Calculated properties

Q: What does RPBE on r2SCAN geometries give for Pt on V's site in V2AlC (space group P63/mmc) (remark: not checked against measurements)?
A: The Pt impurity formation energy, referenced to bulk Pt and bulk V is 1.72 eV.